aqueous cleavage of the Ge-H bond of GeH2(GeH3)-H (a cluster model of germanium) by F⁻ with NH4⁺, 3 extra explicit H2O, [preassociated etchant] = 1 M, direct route, no adduct; ωB97M-V/SMD//B3LYP-D4 (remark: this method missed its lab check); ΔG(separated reactants → reactant complex) at 25 °C 28.8 kJ mol⁻¹; free energy barrier measured from the isolated reactants at 25 °C for forming Ge–F and breaking Ge–H with H transfer 146.5 kJ mol⁻¹; free energy of the product complex with respect to the isolated reactants at 25 °C 44.6 kJ mol⁻¹